DFT results

When GeRu in P6/mmm (cell parameters taken from FeGe) is calculated with LDA, the magnetic moment per atom is 0.0 μ_B/atom.
We ran HSE06 on CoGaNiTa in P-42m and found that its magnetic moment per atom is 0.4 μ_B/atom.
When Cu2HfMnS4 in I-42m is calculated with LDA+U, the magnetic moment per atom is 0.0 μ_B/atom.
We ran PBEsol on Co2HfRu2Sc2Ti in P4mm and found that its magnetic moment per atom is 0.0 μ_B/atom.
When Gd3Pd3AlGa2 in Amm2 is calculated with PBEsol, the magnetic moment per atom is 2.4 μ_B/atom.
When Al2La3O9Ti in P-3m1 is calculated with EV93, the magnetic moment per atom is 0.1 μ_B/atom.
We ran MS0 on RuIr2Co in Pmmm (spins parallel) (remark: doubtful) and found that its magnetic moment per atom is 0.4 μ_B/atom.
We ran HSE06 on Cs2I6LiV in P-3m1 (ε_[0001] = +3%, uniaxial) and found that its magnetic moment per atom is 0.2 μ_B/atom.
We ran PBEsol on AlC3Cr2Ta2 in P6_3/mmc ((0001) biaxial strain, ε = +1%) and found that its magnetic moment per atom is 0.2 μ_B/atom.
When L10 MnNi is calculated with PBEsol (remark: doubtful: it relaxed to a cell whose proportions differ from the given one's by over 8%), the magnetic moment per atom is 0.0 μ_B/atom.
We ran rVV10 on CCrFe2Sn in P4/mmm and found that its magnetic moment per atom is 0.8 μ_B/atom.
When Fe2Mn2Ni3Pt in C2/m is calculated with HSEsol, the magnetic moment per atom is 0.0 μ_B/atom.